Calculated properties

crystal  system  functional  remark  result
solid Ru(C5Me5)2  molecular crystal, space group Cmce, 2 formula units per primitive cell, hypothetical packing copied from the Fe analogue  rev-vdW-DF2  this method missed its lab check on differences between like compounds; melting and decomposition are ignored; this method overstates metal-organics' vapor pressures, on average over tenfold; this functional's sublimation energies depend on the pseudopotentials  log₁₀(P_sat/Pa) at 25 °C -2.3; log₁₀(P_sat/Pa) at 75 °C 0.3; log₁₀(P_sat/Pa) at 125 °C 2.3; log₁₀(P_sat/Pa) at 175 °C 3.8; temperature at which the vapour pressure of the solid reaches 1 Torr 394 K
solid Co(iPr-amd)2  molecular crystal, space group C2/c, 2 formula units per primitive cell, an ordered model of a disordered crystal  rev-vdW-DF2  this method missed its lab check on differences between like compounds; melting and decomposition are ignored; this method overstates metal-organics' vapor pressures, on average over tenfold; this functional's sublimation energies depend on the pseudopotentials  log₁₀(P_sat/Pa) at 25 °C -1.2; log₁₀(P_sat/Pa) at 75 °C 1.8; log₁₀(P_sat/Pa) at 125 °C 4.0; temperature at which the vapour pressure of the solid reaches 1 Torr 355 K
Ir4F20(s)  molecular crystal, space group P21/c, 2 formula units per primitive cell, hypothetical packing copied from the Rh analogue  r²SCAN-D4//rev-vdW-DF2  the same calculation in rev-vdW-DF2 missed its lab check on differences between like compounds; melting and decomposition are ignored; the crystal's vibrations may need more k-points  log₁₀(P_sat/Pa) at 25 °C -3.2; log₁₀(P_sat/Pa) at 50 °C -1.6; log₁₀(P_sat/Pa) at 100 °C 1.1; log₁₀(P_sat/Pa) at 150 °C 3.1; temperature at which the vapour pressure of the solid reaches 1 Torr 397 K
solid Rh(hfac)(C2H4)2  molecular crystal, space group Pnma, 4 formula units per primitive cell  rev-vdW-DF2  this method missed its lab check on differences between like compounds; melting and decomposition are ignored; this method overstates metal-organics' vapor pressures, on average over tenfold; this functional's sublimation energies depend on the pseudopotentials  log₁₀(P_sat/Pa) at -25 °C -1.3; log₁₀(P_sat/Pa) at 25 °C 1.7; log₁₀(P_sat/Pa) at 75 °C 3.8; temperature at which the vapour pressure of the solid reaches 1 Torr 307 K
solid Cu2(C9H19N2O)2 (C9H19N2O has SMILES CCOC(=NC(C)C)[N-]C(C)C)  molecular crystal, space group P21/c, 2 formula units per primitive cell  PBE0-D4//rev-vdW-DF2  the same calculation in rev-vdW-DF2 missed its lab check on differences between like compounds; melting and decomposition are ignored; this method overstates metal-organics' vapor pressures, on average over tenfold; a very soft mode may overstate the entropy and pressure  log₁₀(P_sat/Pa) at 25 °C -2.0; log₁₀(P_sat/Pa) at 100 °C 2.6; log₁₀(P_sat/Pa) at 150 °C 4.7; log₁₀(P_sat/Pa) at 200 °C 6.3; temperature at which the vapour pressure of the solid reaches 1 Torr 364 K
Re(C5H5)(CO)3(s)  molecular crystal, space group P21/c, 4 formula units per primitive cell, hypothetical packing copied from the Mn analogue  r²SCAN+rVV10//rev-vdW-DF2  the same calculation in rev-vdW-DF2 missed its lab check on differences between like compounds; melting and decomposition are ignored; a very soft mode may overstate the entropy and pressure  log₁₀(P_sat/Pa) at 25 °C -1.1; log₁₀(P_sat/Pa) at 75 °C 1.2; log₁₀(P_sat/Pa) at 125 °C 3.0; temperature at which the vapour pressure of the solid reaches 1 Torr 372 K
solid Al2(C7H13N2)2(Me)4 (C7H13N2 has SMILES CC(C)[N-]C1=NCCC1)  molecular crystal, space group P21/c, 2 formula units per primitive cell  r²SCAN+rVV10//rev-vdW-DF2  the same calculation in rev-vdW-DF2 missed its lab check on differences between like compounds; melting and decomposition are ignored  log₁₀(P_sat/Pa) at 25 °C -3.5; log₁₀(P_sat/Pa) at 50 °C -1.8; log₁₀(P_sat/Pa) at 100 °C 0.9; log₁₀(P_sat/Pa) at 150 °C 3.0; temperature at which the vapour pressure of the solid reaches 1 Torr 401 K
solid Ti(C4H9Se)2(C5H5)2 (C4H9Se has SMILES CC(C)(C)[Se-])  molecular crystal, space group C2/c, 2 formula units per primitive cell, an ordered model of a disordered crystal  rev-vdW-DF2  this method missed its lab check on differences between like compounds; melting and decomposition are ignored; this method overstates metal-organics' vapor pressures, on average over tenfold; this functional's sublimation energies depend on the pseudopotentials  log₁₀(P_sat/Pa) at 25 °C -7.2; log₁₀(P_sat/Pa) at 200 °C 1.0; log₁₀(P_sat/Pa) at 250 °C 2.4; log₁₀(P_sat/Pa) at 300 °C 3.4; temperature at which the vapour pressure of the solid reaches 1 Torr 514 K
solid Ru(C5Me5)(C5H7N2) (C5H7N2 has SMILES Cc1cc(C)[n-]n1)  molecular crystal, space group P212121, 4 formula units per primitive cell  r²SCAN+rVV10//rev-vdW-DF2  the same calculation in rev-vdW-DF2 missed its lab check on differences between like compounds; melting and decomposition are ignored; a very soft mode may overstate the entropy and pressure  log₁₀(P_sat/Pa) at 25 °C -4.0; log₁₀(P_sat/Pa) at 75 °C -1.0; log₁₀(P_sat/Pa) at 125 °C 1.3; log₁₀(P_sat/Pa) at 175 °C 3.0; temperature at which the vapour pressure of the solid reaches 1 Torr 422 K
Nb2Br10(s)  molecular crystal, space group P-1, 1 formula unit per primitive cell  PBE0-D4//rev-vdW-DF2  the same calculation in rev-vdW-DF2 missed its lab check on differences between like compounds; melting and decomposition are ignored  log₁₀(P_sat/Pa) at 25 °C -1.4; log₁₀(P_sat/Pa) at 75 °C 0.9; log₁₀(P_sat/Pa) at 125 °C 2.7; log₁₀(P_sat/Pa) at 175 °C 4.0; temperature at which the vapour pressure of the solid reaches 1 Torr 381 K
Ti(C5H5)2Cl2(s)  molecular crystal, space group P-1, 4 formula units per primitive cell, hypothetical packing copied from the Zr analogue  PBE0-D4//rev-vdW-DF2  the same calculation in rev-vdW-DF2 missed its lab check on differences between like compounds; melting and decomposition are ignored; this method overstates metal-organics' vapor pressures, on average over tenfold  log₁₀(P_sat/Pa) at 25 °C -2.3; log₁₀(P_sat/Pa) at 125 °C 2.1; log₁₀(P_sat/Pa) at 175 °C 3.6; log₁₀(P_sat/Pa) at 225 °C 4.8; temperature at which the vapour pressure of the solid reaches 1 Torr 397 K
Cr(C6H6)2(s)  molecular crystal, space group Pa-3, 4 formula units per primitive cell  r²SCAN+rVV10//rev-vdW-DF2  the same calculation in rev-vdW-DF2 missed its lab check on differences between like compounds; melting and decomposition are ignored  log₁₀(P_sat/Pa) at 25 °C -3.0; log₁₀(P_sat/Pa) at 75 °C -0.6; log₁₀(P_sat/Pa) at 125 °C 1.2; log₁₀(P_sat/Pa) at 175 °C 2.6; temperature at which the vapour pressure of the solid reaches 1 Torr 430 K
solid Pd(C9H12F6NO2)2 (C9H12F6NO2 has SMILES COCCN=C(C)CC([O-])(C(F)(F)F)C(F)(F)F)  molecular crystal, space group P-1, 1 formula unit per primitive cell  r²SCAN+rVV10//rev-vdW-DF2  the same calculation in rev-vdW-DF2 missed its lab check on differences between like compounds; melting and decomposition are ignored  log₁₀(P_sat/Pa) at 25 °C -12.2; log₁₀(P_sat/Pa) at 175 °C -1.8; log₁₀(P_sat/Pa) at 225 °C 0.3; log₁₀(P_sat/Pa) at 275 °C 1.9; temperature at which the vapour pressure of the solid reaches 1 Torr 555 K
SbI3(s)  molecular crystal, space group R-3, 2 formula units per primitive cell  r²SCAN+rVV10//rev-vdW-DF2  the same calculation in rev-vdW-DF2 missed its lab check on differences between like compounds; melting and decomposition are ignored; the crystal's bond lengths may be wrong, to judge by measurements; the molecule's bonding changes as it leaves the crystal  log₁₀(P_sat/Pa) at 25 °C -3.6; log₁₀(P_sat/Pa) at 200 °C 3.1; log₁₀(P_sat/Pa) at 250 °C 4.2; log₁₀(P_sat/Pa) at 300 °C 5.0; temperature at which the vapour pressure of the solid reaches 1 Torr 436 K
solid Ga(acac)3  molecular crystal, space group P21/c, 4 formula units per primitive cell, hypothetical packing copied from the Al analogue  r²SCAN+rVV10//rev-vdW-DF2  the same calculation in rev-vdW-DF2 missed its lab check on differences between like compounds; melting and decomposition are ignored; a very soft mode may overstate the entropy and pressure  log₁₀(P_sat/Pa) at 25 °C -4.7; log₁₀(P_sat/Pa) at 75 °C -1.1; log₁₀(P_sat/Pa) at 125 °C 1.6; log₁₀(P_sat/Pa) at 175 °C 3.7; temperature at which the vapour pressure of the solid reaches 1 Torr 409 K
solid C12H32N4Si (SMILES CC(C)N[Si](NC(C)C)(NC(C)C)NC(C)C)  molecular crystal, space group C2, 1 formula unit per primitive cell  r²SCAN+rVV10//rev-vdW-DF2  the same calculation in rev-vdW-DF2 missed its lab check on differences between like compounds; melting and decomposition are ignored  log₁₀(P_sat/Pa) at 25 °C -4.8; log₁₀(P_sat/Pa) at 75 °C -1.5; log₁₀(P_sat/Pa) at 125 °C 1.0; log₁₀(P_sat/Pa) at 175 °C 3.0; temperature at which the vapour pressure of the solid reaches 1 Torr 425 K
solid Ga(dmap)2Cl  molecular crystal, space group P-1, 2 formula units per primitive cell  r²SCAN-D4//rev-vdW-DF2  the same calculation in rev-vdW-DF2 missed its lab check on differences between like compounds; melting and decomposition are ignored; this method overstates metal-organics' vapor pressures, on average over tenfold  log₁₀(P_sat/Pa) at 25 °C -1.3; log₁₀(P_sat/Pa) at 75 °C 1.3; log₁₀(P_sat/Pa) at 125 °C 3.2; log₁₀(P_sat/Pa) at 175 °C 4.6; temperature at which the vapour pressure of the solid reaches 1 Torr 369 K
solid W(C4H6)(CO)4 (C4H6 has SMILES C=CC=C)  molecular crystal, space group P-1, 2 formula units per primitive cell, hypothetical packing copied from the Cr analogue  PBE0-D4//rev-vdW-DF2  the same calculation in rev-vdW-DF2 missed its lab check on differences between like compounds; melting and decomposition are ignored; this method overstates metal-organics' vapor pressures, on average over tenfold  log₁₀(P_sat/Pa) at 0 °C 0.9; log₁₀(P_sat/Pa) at 25 °C 2.1; log₁₀(P_sat/Pa) at 50 °C 3.2; log₁₀(P_sat/Pa) at 100 °C 4.8; temperature at which the vapour pressure of the solid reaches 1 Torr 298 K
solid Nb2I10  molecular crystal, space group P-1, 1 formula unit per primitive cell  r²SCAN+rVV10//rev-vdW-DF2  the same calculation in rev-vdW-DF2 missed its lab check on differences between like compounds; melting and decomposition are ignored; the crystal's vibrations may need more k-points  log₁₀(P_sat/Pa) at 25 °C -6.3; log₁₀(P_sat/Pa) at 225 °C 2.3; log₁₀(P_sat/Pa) at 275 °C 3.5; log₁₀(P_sat/Pa) at 325 °C 4.4; temperature at which the vapour pressure of the solid reaches 1 Torr 490 K
solid Cu(C7H10F6NO)2 (C7H10F6NO has SMILES CNC(C)CC([O-])(C(F)(F)F)C(F)(F)F)  molecular crystal, space group P2/c, 2 formula units per primitive cell  r²SCAN-D4//rev-vdW-DF2  the same calculation in rev-vdW-DF2 missed its lab check on differences between like compounds; melting and decomposition are ignored; this method overstates metal-organics' vapor pressures, on average over tenfold  log₁₀(P_sat/Pa) at 25 °C -2.7; log₁₀(P_sat/Pa) at 100 °C 1.1; log₁₀(P_sat/Pa) at 150 °C 2.9; log₁₀(P_sat/Pa) at 200 °C 4.3; temperature at which the vapour pressure of the solid reaches 1 Torr 400 K
solid Ni(C12H28NP2STe)2 (C12H28NP2STe has SMILES CC(C)P(=S)(N=P([Te-])(C(C)C)C(C)C)C(C)C)  molecular crystal, space group P-1, 1 formula unit per primitive cell  r²SCAN-D4//rev-vdW-DF2  the same calculation in rev-vdW-DF2 missed its lab check on differences between like compounds; melting and decomposition are ignored; this method overstates metal-organics' vapor pressures, on average over tenfold  log₁₀(P_sat/Pa) at 25 °C -13.4; log₁₀(P_sat/Pa) at 300 °C 3.1; log₁₀(P_sat/Pa) at 350 °C 4.5; log₁₀(P_sat/Pa) at 400 °C 5.7; temperature at which the vapour pressure of the solid reaches 1 Torr 544 K
solid Al2(tmeda)(Me)6  molecular crystal, space group P21/c, 2 formula units per primitive cell  PBE0-D4//rev-vdW-DF2  the same calculation in rev-vdW-DF2 missed its lab check on differences between like compounds; melting and decomposition are ignored; this method overstates metal-organics' vapor pressures, on average over tenfold; a very soft mode may overstate the entropy and pressure  log₁₀(P_sat/Pa) at 25 °C -1.6; log₁₀(P_sat/Pa) at 100 °C 2.5; log₁₀(P_sat/Pa) at 150 °C 4.3; log₁₀(P_sat/Pa) at 200 °C 5.8; temperature at which the vapour pressure of the solid reaches 1 Torr 366 K
GeH4(s)  molecular crystal, space group P212121, 4 formula units per primitive cell  rev-vdW-DF2  this method missed its lab check on differences between like compounds; melting and decomposition are ignored; this functional's sublimation energies depend on the pseudopotentials  log₁₀(P_sat/Pa) at -175 °C 2.3; log₁₀(P_sat/Pa) at -125 °C 5.3; log₁₀(P_sat/Pa) at 25 °C 8.1; temperature at which the vapour pressure of the solid reaches 1 Torr 97 K
solid Cu2(C10H19N2)2 (C10H19N2 has SMILES CC(C)(C)N=C1CCC(C)(C)[N-]1)  molecular crystal, space group P21/c, 2 formula units per primitive cell  rev-vdW-DF2  this method missed its lab check on differences between like compounds; melting and decomposition are ignored; this method overstates metal-organics' vapor pressures, on average over tenfold; a very soft mode may overstate the entropy and pressure; this functional's sublimation energies depend on the pseudopotentials  log₁₀(P_sat/Pa) at 25 °C -9.1; log₁₀(P_sat/Pa) at 200 °C 0.7; log₁₀(P_sat/Pa) at 250 °C 2.3; log₁₀(P_sat/Pa) at 300 °C 3.6; temperature at which the vapour pressure of the solid reaches 1 Torr 517 K
solid Rh(C5Me5)(cod)  molecular crystal, space group P21/c, 4 formula units per primitive cell, hypothetical packing copied from the Co analogue  r²SCAN+rVV10//rev-vdW-DF2  the same calculation in rev-vdW-DF2 missed its lab check on differences between like compounds; melting and decomposition are ignored; a very soft mode may overstate the entropy and pressure  log₁₀(P_sat/Pa) at 25 °C -3.2; log₁₀(P_sat/Pa) at 75 °C -0.4; log₁₀(P_sat/Pa) at 125 °C 1.7; log₁₀(P_sat/Pa) at 175 °C 3.3; temperature at which the vapour pressure of the solid reaches 1 Torr 409 K
solid Zr2(thd)2(OiPr)6  molecular crystal, space group P-1, 1 formula unit per primitive cell, an ordered model of a disordered crystal  PBE0-D4//rev-vdW-DF2  the same calculation in rev-vdW-DF2 missed its lab check on differences between like compounds; melting and decomposition are ignored; this method overstates metal-organics' vapor pressures, on average over tenfold; a very soft mode may overstate the entropy and pressure  log₁₀(P_sat/Pa) at 25 °C -4.4; log₁₀(P_sat/Pa) at 150 °C 3.6; log₁₀(P_sat/Pa) at 200 °C 5.6; log₁₀(P_sat/Pa) at 250 °C 7.2; temperature at which the vapour pressure of the solid reaches 1 Torr 392 K
solid Sn(dmae)2  molecular crystal, space group Aea2, 2 formula units per primitive cell  r²SCAN-D4//rev-vdW-DF2  the same calculation in rev-vdW-DF2 missed its lab check on differences between like compounds; melting and decomposition are ignored; this method overstates metal-organics' vapor pressures, on average over tenfold  log₁₀(P_sat/Pa) at 25 °C 0.0; log₁₀(P_sat/Pa) at 50 °C 1.2; log₁₀(P_sat/Pa) at 100 °C 3.0; log₁₀(P_sat/Pa) at 150 °C 4.4; temperature at which the vapour pressure of the solid reaches 1 Torr 347 K